Simulation summary

According to DFT-r2SCAN, rhodium interstitial in amorphous W39Si23N38 (relaxed from the largest voids, mean over sites) (remark: a learned potential made the glass) has a Bader charge of Rh at its equilibrium site of -0.28 e, a Bader volume of Rh at its equilibrium site of 17.9 Å^3, a magnetic moment of Rh at its equilibrium site of 0.1 Bohr magnetons and a first-neighbour distance of the Rh atom at its local energy minimum of 2.11 Å.
According to r2SCAN-D4//ωB97X-D3(BJ), the gas-phase ligand exchange Mo(CH2CHCH2)Cp(CO)2 + AlH3 → MoHCp(CO)2 + AlH2(CH2CHCH2) (remark: not checked against measurements) has an enthalpy change of the reaction at 298 K of 117.5 kJ/mol.
According to r2SCAN+rVV10, TiO2 (anatase, 8 f.u.) with Ta on 1 of the Ti sites and N on 1 of the O sites (lowest arrangement found, stress-free, space group Cm, the ideal anatase cell's axes a ≤ b) (remark: this method missed its lab check) has a frequency of the soft mode polarized along a of 249 cm⁻¹, a frequency of the soft mode polarized along b of 238 cm⁻¹, a polar soft-mode frequency ω_SM along c of 325 cm⁻¹, a soft-mode fraction of the ionic dielectric constant along a of 0.59, a soft-mode dielectric strength normalised to the sum over all polar phonons (E ∥ b) of 0.53 and a fraction of the c-axis ionic permittivity due to the soft mode of 0.45.
According to DFT-r2SCAN, Al substituting for Ti at the coincidence interface of C54 TiSi2(001) with Si-terminated 3C-SiC(111) (one solute atom per 0.59 nm², matched at 3:7 surface cells, rotated by 10.7°, SiC strained by 1.6% and 1%, with a the shortest axis and c the longest) (remark: not checked against measurements; an idealized interface, with no sites tried inside the SiC) has an E_FS^seg, bulk TiSi2 substitutional site to TiSi2 fracture surface (negative if bound) of -2.09 eV.
At the harmonic transition-state theory on optB88-vdW//rev-vdW-DF2 level, OSiO(ads) → SiO(ads) + O(ads) on the Mo(321) surface (remark: the same calculation in rev-vdW-DF2 missed its lab check on barriers) shows a log10 of the rate constant of the forward reaction in s⁻¹ at 200 °C of 9.7, a log10 of the rate constant of the forward reaction in s⁻¹ at 300 °C of 10.3, a log10 of the rate constant of the forward reaction in s⁻¹ at 400 °C of 10.7 and a log10(k_rev/s⁻¹) at 300 °C, per site at unit coverages of 3.0.
At the DFT-r2SCAN level, an N atom (bonded to 5 Ti at 2.06 to 2.10 Å; 3.0 Å from the defect's centre; 4.3 Å into the electrode from the electrode's outer plane) at an N vacancy (4.3 Å into the electrode from the electrode's outer plane) in a stack of sandwich of non-crystalline HfO2 between TiN(001) slabs (oxygen content raised by 5.2 atoms per nm²) (remark: one small model of the interface; the stack has a lower, rebuilt form; includes a wider rearrangement of the stack) shows a net atomic charge of N from Bader analysis of the ground state of -1.72 e.
At the r2SCAN on r2SCAN+rVV10 geometries level, a C atom (bonded to 2 H, C and Ge; one of 4 alike) of gaseous tetraethylgermane (GeEt4) (isolated molecule) shows a Bader atomic charge q(C) in the electronic ground state of -0.35 e and a Bader atomic charge q(C) in the core-hole final state, hole charge counted of -1.17 e.
At the RPBE on rescaled rev-vdW-DF2 geometries level, a layer of atomic H on the Ir(111) surface (10.3 H atoms/nm²) (remark: the same calculation in rev-vdW-DF2 missed its lab check on pure metals) shows a mean adsorption energy per H atom (H taken from gaseous ½ H2, negative if exothermic) of -0.27 eV.
According to harmonic transition-state theory on r2SCAN+rVV10//rev-vdW-DF2, the reaction CH2C(CH)CH2* → CH2CCH2* + CH* on Si-terminated tetragonal WSi2(112) (remark: the same calculation in rev-vdW-DF2 missed its lab check on barriers; the surface itself rearranges; the barrier may be too low, as DFT didn't follow the whole path) has a log10(k_rev/s⁻¹) at 300 °C, per site at unit coverages of 1.0.
At the DFT-r2SCAN level, a Ga atom (bonded to 5 O; 3.46 Å from the defect) at interstitial H (charge -1; as H on metal; nearest metals Ga at 1.6 Å, Zn at 1.8 Å, Ga at 3.0 Å, Ga at 3.3 Å and Zn at 3.4 Å) in amorphous 1:3:2 indium-gallium-zinc oxide (remark: not checked against measurements; a learned potential made the glass; usually not the lowest form at this charge; without the cell's charged background, about 0.2 eV higher per unit of positive charge; with the core hole its sign may differ) shows an initial-state ΔBE(Ga 1s) vs. the Ga mean in the defect-free film of -0.25 eV and a Ga 1s binding energy shift in the initial-state approximation, relative to the same atom without the defect of 0.02 eV.
At the r2SCAN+rVV10 level, a vacuum-separated HfO2 (001) slab containing 6 cation planes and constructed from the non-centrosymmetric orthorhombic structure (space group Pca2_1) (polar axis c, with 1 × (F⁻ added on the positive face and H⁺ added on the negative face) per 26 Å² cell) (remark: the same calculation in HSE06 missed its lab check; sensitive to the arrangement of H; the k-mesh can miss a band edge) shows a bulk-referenced ionization potential of the positively polarized surface of 6.77 eV and an E_vac − E_VBM(bulk) at the negative polar surface of 6.86 eV.
At the LAK on r2SCAN geometries level, an O atom (bonded to 2 In and 1 Ga; to 2 In and 2 Ga without the defect; 2.52 Å from the defect) at interstitial H (charge -1; as a hydroxyl; nearest metals Ga at 2.4 Å, In at 2.5 Å, Ga at 2.8 Å, Ga at 2.9 Å and In at 3.0 Å) in amorphous 1:2:1 indium-gallium-zinc oxide (remark: such values missed their lab check; a learned potential made the glass; it may ionize in a larger cell; metals trap two of the electrons, and in HSE06 such forms are almost never as stable as charge +1; includes a lasting rearrangement of the glass) shows a nuclear quadrupole coupling constant C_Q of ¹⁷O of 4.42 MHz.
At the RPBE//rev-vdW-DF2 level, the reaction 16/3 CuAl2(s) + [CuCl]4(g) → 4/3 AlCl3(s) + 28/3 CuAl(s) (remark: this method missed its lab check, putting depositions too far uphill) shows an electronic contribution to the reaction energy of -5.15 eV, a ΔG_rxn (200 °C, each gas at 1 bar) of -3.67 eV, a ΔG_rxn (300 °C, each gas at 1 bar) of -3.38 eV and a ΔG_rxn (400 °C, each gas at 1 bar) of -3.08 eV.
According to r2SCAN+rVV10, (cyclopentadienyl)tris(dimethylamido)hafnium adsorbed on a full inhibitor layer of butylphosphonic acid (bound by BuPO3H2 → PC4H10O3* + ½ H2; 5.4 per nm²), less one molecule per cell, on clean (110) surface of tungsten (1.48 nm² cell) (remark: not checked against measurements; the reference layer relaxed to a lower form) has an E_ads of the molecule (negative = bound) of -0.63 eV.
According to PBEsol on rescaled r2SCAN geometries, an unsupported (111) film with a thickness of 3.03 nm, made of IrAl (space group Pm-3m) (35 atomic layers, both faces Al-terminated, 300 K, current along [1-21]) (remark: not checked against measurements) has a ballistic electrical conductance per unit width with a rigid -0.2 eV shift of the Fermi level of 13.9 G₀/nm, a ballistic electrical conductance per unit width with a rigid -0.1 eV shift of the Fermi level of 12.2 G₀/nm, a ballistic electrical conductance per unit width with a rigid +0.1 eV shift of the Fermi level of 11.8 G₀/nm and a ballistic electrical conductance per unit width with a rigid +0.2 eV shift of the Fermi level of 11.9 G₀/nm.
At the PBE0-D3(BJ)/SMD//B3LYP-D4 level, NH3-mediated Ga–N bond hydrolysis in Ga(OH)2(H2O)–NHGa(OH)2(H2O) (GaN cluster model) in water (3 further explicit waters, etchant at 1 mol/L, hydrolysis) (remark: this method missed its lab check; the change with temperature is unreliable; the metal has fewer neighbors than in many solids, so may react far more easily than its film; the metal may hold too few waters; ωB97M-V's barriers on metals are below measured ones; forms with a further bridge, which can be much lower, were left out) shows a common logarithm of the transition-state theory (TST) rate per bond per second in 1 molar etchant at 80 °C of 2.8.
At the r2SCAN+rVV10 level, the reaction HF(g) → HF(surface, split or whole) on β-Si3N4(0001) surface with initial F and NH coverages of 6.0 and 6.0 nm⁻², respectively, after uptake of 2.7 HF per nm² (1.50 nm² cell) (remark: not checked against measurements; a rebuilt layer, which a real surface needn't reach) shows an integral reaction energy at this coverage, averaged from zero coverage of -1.04 eV and an average reaction energy from 1.3 per nm² to this coverage of -1.12 eV.
According to ωB97X-D3(BJ), the post-reaction complex for the gas-phase silyl transfer MoCl4 + Si2H6 → Mo(SiH3)Cl3 + SiH3Cl (triplet) has a d(Mo–Cl) for the bond broken by the reaction of 2.67 Å, a MBO(Mo–Cl) for the bond broken during the reaction of 0.37, a length of the silicon–silicon bond that breaks during the reaction of 3.92 Å, a Mayer bond order of the silicon–silicon bond that breaks during the reaction of 0.00, a Mo–Si distance (bond formed in the reaction) of 2.49 Å and a Mayer bond order for the molybdenum–silicon bond established in the course of the reaction of 1.01.
According to ωB97M-V//ωB97X-D3(BJ), gaseous WH5⁺ (rearranged, cation of: tungsten pentahydride) has a 2S+1 (ground state) of 3.
According to r2SCAN+rVV10, the band of the bend of CH bonded to two C and Hf (the 5th highest in wavenumber of 5 such; 2 modes per cell) at the reacting site after the step O-H* + Hf(MeCp)2Me(OMe) → O-Hf(MeCp)2(OMe)* + CH4 on α-cristobalite SiO2(101) with 4.9 single silanols per nm² (1.6 nm² cell) (remark: such values missed their lab check in r2SCAN+rVV10; the product may have lower forms) has a harmonic vibrational frequency of the band's lowest mode of 802 cm⁻¹ and a harmonic wavenumber of the highest mode in the band of 814 cm⁻¹.
At the r2SCAN-D4//ωB97X-D3(BJ) level, gas-phase dissociative attachment (e + ScCl2(NCO) → NCO + ScCl2⁻) (remark: not checked against measurements) shows a thermochemical onset at 0 K of 3.79 eV.
At the PBEsol (partly with r2SCAN force constants) + T-matrix and Boltzmann transport level, an Er substitutional on Ga (Er_Ga) in β-gallium(III) oxide (octahedral Ga site, neutral, 1e20 defects/cm³) (remark: the same calculation in r2SCAN missed its lab check; the longest shear waves are probably too slow) shows an average rate of phonon scattering by defects at 1 THz from bond-stiffness changes alone of 0.32 ns⁻¹.
At the DD-RSH-CAM level, a Sc substitutional on C (Sc_C) in 4H-silicon carbide (on the 2b site with 4 Si neighbours at a mean 1.88 Å) (remark: a lower state may be missing; a charge may not be stable; this method missed its lab check on levels) shows a FWHM at 300 K of the luminescence from hole capture by a centre of charge -1 of 0.40 eV.
At the r2SCAN+rVV10 level, the reaction O-[C3H9Si]* + Ru(EtCp)2 → O-Ru(EtCp)* + [C3H9Si]EtCp (Ru(EtCp)2 = bis(ethylcyclopentadienyl)ruthenium) at a full inhibitor layer of (dimethylamino)trimethylsilane (bound by SiMe3(NMe2) + H* → SiC3H9* + C2H7N; 2.7 per nm²) on amorphous Al2O3 with 7.2 OH per nm² (1.11 nm² cell) (remark: not checked against measurements; one patch of a glass that a learned potential made; the slab has a lower form) shows an energy of the adsorbed products relative to the separated reactants of 3.26 eV and a reaction energy to the fully separated products, referenced to the separated reactants of 3.82 eV.
According to HISS, the F_O defect in a-In-Zn-O (In/Zn = 1/1) (at an O site originally bonded to Zn at 1.96 Å, In at 2.09 Å, In at 2.14 Å, Zn at 2.22 Å) (remark: a learned potential made the glass; not checked against measurements; one site in one model) has a ΔE_rxn of O vacancy filling (½F2 reference, charge 0 → +1, E_F = E_C, negative when favored) of -4.97 eV and a ΔE_rxn of O vacancy filling (½F2 reference, charge +2 → +1, E_F = E_C, negative when favored) of -4.90 eV.
At the ωB97M-V/SMD//B3LYP-D4 with 12 explicit outer waters level, the reaction [Pd(H2O)4]²⁺ + C6H5N3 ⇌ [Pd(C6H5N3)(H2O)3]²⁺ + H2O in aqueous solution (ligand, in any protonation state: benzotriazole) (remark: this method missed its lab check; the method's mean absolute error on like measurements is 1.8 log units; a structure keeps a stray imaginary mode) shows a log K for binding at 25 °C of 7.8 and a ΔG°_rxn(25 °C) of -44.7 kJ/mol.
According to r2SCAN+rVV10//rev-vdW-DF2, the reaction Mo((CH3)3CN)2(N(CH3)2)2* → Mo((CH3)3CN)(N(CH3)2)2* + (CH3)3CN* on Si-terminated tetragonal MoSi2(112) (remark: this method puts whole depositions too far uphill) has a ΔE_r (each adsorbed species calculated separately) of -1.94 eV.
At the HSE06-D3//r2SCAN+rVV10 level, RuCpEt(CO)2 adsorbed on bare monoclinic WO3(001) (coverage 0.92 per nm², intact) (remark: not checked against measurements) shows a binding energy to the surface (negative if bound) of -1.04 eV.
At the r2SCAN on HSE06 geometries level, a native P interstitial (P_i) in gallium(III) phosphide (charge 0, spin 1/2, about Cs symmetry, nucleus: P with 1 P at 2.10 Å and 1 Ga at 2.24 Å, part of the defect and with the most spin) (remark: the isotropic part lacks core polarization) shows an A_iso(³¹P) of 134 MHz and a ³¹P anisotropic hyperfine coupling constant b (A∥ = a + 2b) of 191 MHz.
At the r2SCAN + spin-orbit coupling + Boltzmann transport with a constant relaxation time level, B2 ScRu (space group Pm-3m) (r2SCAN structure) (remark: the same calculation in r2SCAN missed its lab check on Hall coefficients for a constant mean free path) shows an ordinary low-field Hall coefficient R_H at 295 K (negative for electrons) of 0.469 ×10⁻¹⁰ m³/C.
At the CCSD(T)//PBE0-D3(BJ) level, the gas-phase reaction Nb(CH3O)5 → Nb(CH3O)3(HCHO) + CH3OH (remark: the same calculation in ωB97M-V missed its lab check on main-group barriers) shows an activation enthalpy of an individual reaction step at 298 K of 173.6 kJ/mol.
At the vdW-DF2 level, TiCl4 on Pt(111) bearing a (2×2) quarter layer of O at fcc sites (coverage 0.94 per nm², intact) (remark: a bond of the surface opens) shows a shortest Ti(adsorbate)-O(surface) bond length of 1.74 Å.